Compound  Case  Theory  Remark  Result
CH2C(O)O adsorbed on Ni(111)  -  rev-vdW-DF2  -  sum of net atomic Bader charges over the adsorbate -0.94 e; ΔΦ_ads at an area of 0.85 nm² per adsorbate -0.06 eV; wavenumber of the stiffest harmonic adsorbate mode 3085 1/cm
TaCl₅ on the Si(100)-(2×1):F surface, one F on every dimer atom  molecularly adsorbed at 0.85 per nm²  r²SCAN+rVV10  -  adsorbate charge state from Bader charge analysis (net charge, electron gain negative) 0.04 e; adsorption-induced vacuum level shift -0.34 eV
BF₃ on TiN(111) terminated by a complete O layer in the following N positions, with H on one third of the O  molecularly adsorbed at 1.08 per nm²  r²SCAN+rVV10  an idealized termination  adsorbate charge state from Bader charge analysis (net charge, electron gain negative) -0.05 e; ΔΦ_ads 1.51 eV
W(C₂H₄)Cl₄ on the (110) surface of tungsten  -  rev-vdW-DF2  some starts fell apart, so it may be short-lived  sum of net atomic Bader charges over the adsorbate -1.96 e; ΔΦ_ads at an area of 1.14 nm² per adsorbate 0.30 eV; wavenumber of the stiffest harmonic adsorbate mode 2990 1/cm
SiH₃SiH adsorbed on CsCl-type RuSi(110) with Ru/Si termination  -  rev-vdW-DF2  a bond is so stretched that an adsorbate may be little more than its pieces  sum of net atomic Bader charges over the adsorbate 0.52 e; ΔΦ_ads at an area of 0.97 nm² per adsorbate -0.29 eV; wavenumber of the stiffest harmonic adsorbate mode 2110 1/cm
SiH₂Cl₂ adsorbate on a bare α-Al₂O₃(0001) slab  molecularly adsorbed at 0.73 per nm²  r²SCAN+rVV10  at best metastable, as a reacted form is lower in r2SCAN+rVV10  adsorbate charge state from Bader charge analysis (net charge, electron gain negative) -0.01 e; adsorption-induced vacuum level shift -0.49 eV
CH₃CCH₂ adsorbed on the TiSi₂ (131) facet terminated by silicon and titanium (C54 structure, a axis shortest, c axis longest)  -  rev-vdW-DF2  -  sum of net atomic Bader charges over the adsorbate -1.61 e; ΔΦ_ads at an area of 1.11 nm² per adsorbate -0.33 eV; wavenumber of the stiffest harmonic adsorbate mode 2986 1/cm
tricarbonyl(2,3-dimethylbutadiene)ruthenium adsorbed on Ru(0001), with a quarter layer of O in hcp hollows (2×2)  molecularly adsorbed at 0.99 per nm²  r²SCAN+rVV10  at best metastable, as a reacted form is lower in r2SCAN+rVV10  adsorbate charge state from Bader charge analysis (net charge, electron gain negative) -1.21 e; ΔΦ_ads -1.10 eV